Computed values

When rhombohedral B2PSb (R3m) is calculated with PBEsol, the mean atomic volume is 14.6 A^3/atom.